Simulation summary

F-covered GaN(0001) having three F atoms for each four uppermost Ga, reaction Ga(hfac)2* + F* + Hhfac(g) → Ga(hfac)3* + HF(g) at a top Ga atom (originally bonded to 3 N and 3 F), A = 1.40 nm² per surface cell by r²SCAN+rVV10 (remark: not checked against measurements; a state may be metastable; crowded by its periodic images; the polar slab has an unscreened field) -> energy change on ligand uptake -0.80 eV
β-ZrF4(100) with one added ZrF4 unit, reaction Zr(tfac)* + F* + Htfac(g) → Zr(tfac)2* + HF(g) (tfac = trifluoroacetylacetonate) at the added Zr atom (originally bonded to 6 F), 1.54 nm² cell by r²SCAN+rVV10 (remark: not checked against measurements) -> energy change on ligand uptake -0.44 eV
fluorinated (-111)-oriented slab of monoclinic HfO2 with 18.3 × 10¹⁴ fluorine atoms per cm², reaction Hf(OiPr)2* + F* + iPrOH(g) → Hf(OiPr)3* + HF(g) at a top Hf atom (originally bonded to 6 F; already out on the surface, 6.3 Å from its lattice site), rebuilt surface structure, A_cell = 1.31 nm² by HSE06-D3(BJ)//r²SCAN+rVV10 (remark: not checked against measurements; includes a rearrangement of the surface; the surface has many rebuilt forms, and lower ones may exist; the surface is metastable, as it has a lower form) -> energy change on ligand uptake -0.01 eV
amorphous HfOF2 model, reaction HfI3* + F* + HI(g) → HfI4* + HF(g) at a top Hf atom (originally bonded to 6 F), A = 1.39 nm² per surface cell by ωB97M-V//r²SCAN+rVV10 (remark: not checked against measurements; a state may be metastable; one site of one small amorphous model) -> energy change on ligand uptake 0.75 eV
fluorinated rutile SnO2(110), with 9.3 F per nm², reaction Sn* + F* + iPrOH(g) → Sn(OiPr)* + HF(g) at a top Sn atom (originally bonded to 5 O and 1 F), 1.29 nm² cell by HSE06-D3(BJ)//r²SCAN+rVV10 (remark: not checked against measurements; a state may be metastable; sensitive to the slab's thickness) -> energy change on ligand uptake 0.06 eV
GaF3(01-12) with one added GaF3 unit, reaction Ga(PMe3)* + PMe3(g) → Ga(PMe3)2* at the added Ga atom (originally bonded to 6 F), 2.01 nm² cell by rev-vdW-DF2//r²SCAN+rVV10 (remark: not checked against measurements; a state may be metastable) -> energy change on ligand uptake -1.42 eV
ZrF4 (β polymorph), (-111) surface, reaction Zr(NMe2)2* + F* + Ga(NMe2)3(g) → Zr(NMe2)3* + GaF(NMe2)2(g) at a top Zr atom (originally bonded to 6 F), A = 1.80 nm² per surface cell by ωB97M-V//r²SCAN+rVV10 (remark: not checked against measurements; a state may be metastable) -> energy change on ligand uptake 0.81 eV
(100)-oriented LiF surface, reaction Li* + N2H4(g) → Li(N2H4)* at a top Li atom (originally bonded to 5 F), A = 1.18 nm² per surface cell by ωB97M-V//r²SCAN+rVV10 (remark: not checked against measurements) -> energy change on ligand uptake -0.52 eV
α-Al2O3(0001) slab with a fluorinated surface holding 15.3 F per nm², reaction Al(CF3COO)* + F* + CF3COOH(g) → Al(CF3COO)2* + HF(g) at a top Al atom (originally bonded to 3 O and 3 F), A = 1.37 nm² per surface cell by r²SCAN+rVV10 (remark: not checked against measurements; a state may be metastable) -> energy change on ligand uptake 0.93 eV
YF3(010) with one added YF3 unit, reaction YCl* + F* + HCl(g) → YCl2* + HF(g) at the added Y atom (originally bonded to 6 F), A = 1.66 nm² per surface cell by rev-vdW-DF2//r²SCAN+rVV10 (remark: not checked against measurements) -> energy change on ligand uptake 0.36 eV
(10-14)-oriented MnCl2 surface, reaction Mn* + THF(g) → Mn(THF)* at a top Mn atom (originally bonded to 5 Cl), A = 1.58 nm² per surface cell by r²SCAN+rVV10 (remark: not checked against measurements) -> energy change on ligand uptake -1.05 eV
amorphous SiO2 (1.4 free OH per nm²), reaction Si(acnac)* + Hacnac(g) → Si(acnac)2* + H* (on O) (acnac = 4-iminopent-2-en-2-olate) at a top Si atom (originally bonded to 4 O), A = 1.45 nm² per surface cell by rev-vdW-DF2//r²SCAN+rVV10 (remark: not checked against measurements; a state may be metastable; another Si also takes a fifth neighbour, which the equation doesn't show; one patch of a glass that a learned potential made; the site is in a strained three-membered ring; the surface is metastable, as it has a lower form) -> energy change on ligand uptake -0.55 eV
bixbyite-structure Y2O3(111) fluorinated to 3.1 F per nm², reaction Y* + pyridine(g) → Y(py)* (py = pyridine) at a top Y atom (originally bonded to 3 O and 3 F), A = 1.94 nm² per surface cell by r²SCAN+rVV10 (remark: not checked against measurements; a state may be metastable) -> energy change on ligand uptake -0.73 eV
amorphous AlF3, reaction Al(NH3)* + NH3(g) → Al(NH3)2* at a top Al atom (originally bonded to 5 F), 1.39 nm² cell by RPBE//r²SCAN+rVV10 (remark: not checked against measurements; a state may be metastable; one site of one small amorphous model) -> energy change on ligand uptake -0.48 eV
(001)-oriented SnF4 surface, reaction Sn* + F* + HBr(g) → SnBr* + HF(g) at a top Sn atom (originally bonded to 6 F), A = 1.65 nm² per surface cell by HSE06-D3(BJ)//r²SCAN+rVV10 (remark: not checked against measurements) -> energy change on ligand uptake -0.65 eV
bare CaO(100), reaction Ca* + CH3OH(g) → Ca(OCH3)* + H* (on O) at a top Ca atom (originally bonded to 5 O), 1.37 nm² cell by ωB97M-V//r²SCAN+rVV10 (remark: not checked against measurements) -> energy change on ligand uptake -1.04 eV
fluorinated bixbyite In2O3(111), with 3.4 F per nm², reaction In(OH)* + F* + H2O(g) → In(OH)2* + HF(g) at a top In atom (originally bonded to 3 O and 3 F), 1.78 nm² cell by r²SCAN+rVV10 (remark: not checked against measurements) -> energy change on ligand uptake 0.21 eV
(111)-oriented SrF2 surface, reaction Sr* + PEt3(g) → Sr(PEt3)* at a top Sr atom (originally bonded to 7 F), A = 1.29 nm² per surface cell by HSE06-D3(BJ)//r²SCAN+rVV10 (remark: not checked against measurements) -> energy change on ligand uptake -0.97 eV
chlorinated monoclinic HfO2(-111), with 9.2 Cl per nm², reaction Hf(tfac)2* + Cl* + Htfac(g) → Hf(tfac)3* + HCl(g) (tfac = trifluoroacetylacetonate) at a top Hf atom (originally bonded to 4 O and 3 Cl), 1.31 nm² cell by rev-vdW-DF2//r²SCAN+rVV10 (remark: not checked against measurements; crowded by its periodic images; includes the strain of a crowded layer; may include a rearrangement of the surface) -> energy change on ligand uptake 0.11 eV
clean (111) surface of bixbyite Sc2O3, reaction Sc(hfac)* + Hhfac(g) → Sc(hfac)2* + H* (on O) at a top Sc atom (originally bonded to 5 O), A = 1.67 nm² per surface cell by RPBE//r²SCAN+rVV10 (remark: not checked against measurements; a state may be metastable) -> energy change on ligand uptake -0.71 eV
5-coordinated surface site of FeF3 (01-12), reaction Fe(CH3)* + F* + CH4(g) → Fe(CH3)2* + HF(g) at a top Fe atom (originally bonded to 5 F), A = 1.33 nm² per surface cell by rev-vdW-DF2//r²SCAN+rVV10 (remark: not checked against measurements; a state may be metastable; its electronic state is in doubt) -> energy change on ligand uptake 1.74 eV
adsorbate-free β-Ga2O3(010), reaction GaCl3* + THF(g) → GaCl3(THF)* at a top Ga atom (originally bonded to 3 O), A = 1.37 nm² per surface cell by RPBE//r²SCAN+rVV10 (remark: not checked against measurements; a state may be metastable; the surface is metastable, as it has a lower form) -> energy change on ligand uptake 0.31 eV
(111)-oriented CaF2 surface, reaction Ca* + F* + H(Me2amd)(g) → Ca(Me2amd)* + HF(g) (Me2amd = N,N'-dimethylacetamidinate) at a top Ca atom (originally bonded to 7 F), A = 1.52 nm² per surface cell by ωB97M-V//r²SCAN+rVV10 (remark: not checked against measurements) -> energy change on ligand uptake 1.32 eV
CrF3(01-12) at its fivefold site, reaction Cr(CH3)2* + F* + Al(CH3)3(g) → Cr(CH3)3* + AlF(CH3)2(g) at a top Cr atom (originally bonded to 5 F), 1.27 nm² cell by HSE06-D3(BJ)//r²SCAN+rVV10 (remark: not checked against measurements; a state may be metastable; includes a rearrangement of the surface) -> energy change on ligand uptake 1.48 eV